First-principles data

Calculations on the reaction H2Se(g) → SeH* + H* (dissociative adsorption) at neighbouring atoms of two dimers in one row (bare Si and bare Si) on otherwise H-passivated Si(001)-2×1 surface (surface cell area 2.36 nm²) with rev-vdW-DF2//r2SCAN+rVV10 (remark: not checked against measurements) yield a pre-reaction adsorption energy, negative when bound of -0.83 eV and an E_rxn (product vs. separated reactants) of -2.92 eV.

Calculations on the etch step (*Ge)2GeF2 + Cl2(g) → (*Ge)GeClF2 + *GeCl (Cl2 breaking the Ge-Ge back bond; once the site has reacted with 1 F2) on Ge(111), with one F on each top Ge atom (1.25 nm² cell) with HSE06-D3(BJ)//r2SCAN+rVV10 (remark: not checked against measurements; an adsorbed atom starts beneath the surface) yield a binding energy of the reactant on the surface before reaction (negative if bound) of -0.22 eV and an energy of reaction at the most stable site found, referenced to the separated reactants of -1.57 eV.

With HSE06-D3(BJ)//r2SCAN+rVV10 with a CCSD(T) cluster correction, we obtain for the etch step (*O)SiF3 + ClF3(g) → *OClF2 + SiF4(g) (ClF3 breaking the last Si-O back bond; once the site has reacted with 2 HF) on F-terminated α-cristobalite SiO2(101) (4.9 F nm⁻²) (1.63 nm² supercell) (remark: not checked against measurements) an initial-state adsorption energy Ead (negative for binding) of -0.38 eV.

With HSE06-D3(BJ)//r2SCAN+rVV10, we obtain for the reaction O-H* + Ta(NtBu)(NEt2)3 → O-Ta(NtBu)(NEt2)2* + HNEt2 (first ligand exchange) on hydroxylated monoclinic ZrO2(-111), with 4.5 bridging OH per nm² (1.33 nm² cell) (remark: not checked against measurements) a pre-reaction adsorption energy, negative when bound of -1.83 eV, a reaction energy from separated reactants to separated products of -2.64 eV, a reaction energy at the most stable site found, from separated reactants to separated products of -3.06 eV, a reaction energy excluding product desorption (separated reactants to adsorbed products) of -2.91 eV and a desorption energy of the gas-phase product of 0.27 eV.

With HSE06-D3(BJ)//r2SCAN+rVV10 with a ωB97M-V cluster correction, we obtain for the reaction N-H* + ZrCp(NMe2)3 → N-Zr(NMe2)3* + CpH (first ligand exchange) on β-Si3N4(0001) with 6.0 NH2 and 6.0 NH per nm² (1.50 nm² cell) (remark: not checked against measurements) a reactant Ead (negative for exothermic adsorption) of -0.84 eV, a reaction energy from separated reactants to separated products of 0.39 eV, an energy change on going from infinitely separated reactants to surface-bound products, before any desorb of 0.21 eV and an E_des of the gas-phase product of 0.17 eV.

Calculations on the ligand transfer F* + SOCl2 → Cl* + SOFCl, which hands Cl to a top Zr atom (originally bonded to 6 F) on β-ZrF4(-111) slab (surface unit cell of 1.80 nm²) with r2SCAN+rVV10 (remark: not checked against measurements) yield a binding energy of the reactant on the surface before reaction (negative if bound) of -0.72 eV, a reaction energy from the separated reactants to the separated products of 0.43 eV, an E(adsorbed products) − E(separated reactants) of 0.69 eV and a reaction energy from the separated reactants to the separated products, in the surface's lowest form found of 0.22 eV.

Calculations on the reaction GeH4(g) → GeH3* + H* (dissociative adsorption; GeH3 goes to the Al adatom and H to the N rest atom) at an adatom and the nearest rest atom (bare Al and bare N) on clean AlN(000-1) with a 2×2 Al-adatom reconstruction (surface cell area 1.00 nm²) with HSE06-D3(BJ)//r2SCAN+rVV10 (remark: not checked against measurements) yield a pre-reaction adsorption energy, negative when bound of -0.75 eV and a reaction energy for the lowest-energy site found, from separated reactants to product of -3.12 eV.

Calculations on the reaction O-Sn(OMe)3* + H2O → O-Sn(OH)(OMe)2* + MeOH (co-reactant's ligand exchange; following O-H* + Sn(OMe)4 → O-Sn(OMe)3* + MeOH; the grafted Sn is bonded to one O and one OH of the surface) on wurtzite-phase ZnO(0001) ALD starting surface with 5.6 bridging hydroxyls (OH) per nm² (surface cell area 1.08 nm²) with HSE06-D3(BJ)//r2SCAN+rVV10 (remark: not checked against measurements; the polar slab has an unscreened field) yield a pre-reaction adsorption energy, negative when bound of -1.23 eV, a reaction energy from separated reactants to separated products of -0.03 eV, a reaction energy excluding product desorption (separated reactants to adsorbed products) of -0.59 eV and a desorption energy of the gas-phase product of 0.56 eV.

With RPBE//r2SCAN+rVV10, we obtain for the reaction Al(CH3)3(g) → Al(CH3)2* + CH3* (dissociative adsorption; Al(CH3)2 goes to the N atom and CH3 to the In atom) at two bonded surface atoms (bare In and bare N) on clean (11-20)-oriented InN surface (surface cell area 1.40 nm²) (remark: not checked against measurements) a pre-reaction adsorption energy, negative when bound of -1.19 eV and an E_rxn (product vs. separated reactants) of -1.17 eV.

Calculations on the reaction W(CO)6 → W(CO)5* + CO* (dissociative adsorption) on bare TiN(100) (1.16 nm² cell) with r2SCAN+rVV10 (remark: not checked against measurements; its electronic state is in doubt) yield a pre-reaction adsorption energy, negative when bound of -1.70 eV and an E_rxn (product vs. separated reactants) of -2.57 eV.

With rev-vdW-DF2//r2SCAN+rVV10, we obtain for the ligand transfer F* + Al(C2H5)3 → C2H5* + AlF(C2H5)2, which hands C2H5 to a top In atom (originally bonded to 3 O and 3 F) on fluorinated bixbyite In2O3(111), with 3.4 F per nm² (1.78 nm² cell) (remark: not checked against measurements; the reagent may bind far more strongly at the surface's O) a binding energy of the reactant on the surface before reaction (negative if bound) of -1.53 eV.

Calculations on the reaction O-H* + Al(acac)3 → O-Al(acac)2* + Hacac (first ligand exchange) on hydroxylated α-Al2O3(0001), with 15.3 bridging OH per nm² (1.37 nm² cell) with HSE06-D3(BJ)//r2SCAN+rVV10 (remark: not checked against measurements; a bond of the adsorbed molecule has already changed; includes a rearrangement of the surface) yield a reactant Ead (negative for exothermic adsorption) of -1.61 eV.

With RPBE//r2SCAN+rVV10, we obtain for the etch step (*NH)2(*O)SiF + H2O(g) → (*NH)2SiF(OH) + *OH (H2O breaking the Si-O back bond) on a-Si2N2O with coverages of 1.7 nm⁻² for NH2, 3.4 nm⁻² for OH and 3.4 nm⁻² for NH (Si site with initial bond lengths Si–F 1.59 Å, Si–O 1.64 Å, Si–N 1.69 and 1.71 Å, 1.64 Å bond cleaved, 1.18 nm² cell) (remark: not checked against measurements; one patch of a glass that a learned potential made; one site of one small amorphous model; the surface is metastable, as it has a lower form) an initial-state adsorption energy Ead (negative for binding) of -0.06 eV.

With rev-vdW-DF2//r2SCAN+rVV10, we obtain for the ligand transfer F* + Ga(NMe2)3 → NMe2* + GaF(NMe2)2, which hands NMe2 to a top Ga atom (originally bonded to 3 F and 2 O) on fluorinated beta-Ga2O3(010), 11.6 F/nm² (surface unit cell of 1.37 nm²) (remark: not checked against measurements; the surface is metastable, as it has a lower form) a binding energy of the reactant on the surface before reaction (negative if bound) of -3.37 eV, a reaction energy from the separated reactants to the separated products of -1.26 eV, an E(adsorbed products) − E(separated reactants) of -3.27 eV and a desorption energy of the volatile product of 2.01 eV.

With r2SCAN+rVV10, we obtain for the reaction PH2C(CH3)3(g) → PHC(CH3)3* + H* (dissociative adsorption) at two atoms of one trimer (bare As and bare As) on clean InAs(111)B-2×2 (1.92 nm² cell) (remark: not checked against measurements) a pre-reaction adsorption energy, negative when bound of -0.43 eV and an E_rxn (product vs. separated reactants) of -0.30 eV.